First-principles data

When Ba2BiI in R-3m is calculated with r2SCAN+rVV10, the highest Bi-209 NQR transition frequency is 20.2 MHz.